DFT results

formula	space group	method	Rashba contribution to the spin texture at the conduction band edge (r2SCAN) [%]	single-axis share of the spin texture at the conduction band minimum in r²SCAN [%]	overall uniaxial spin fraction at the conduction band minimum in r²SCAN [%]	valley splitting Δ_v of the valence band edge at the r²SCAN level [meV]
Ba₉Bi₄C₆H₆Te₄I₅F₁₇	No. 143	r²SCAN with spin-orbit coupling	100	50	50	0.000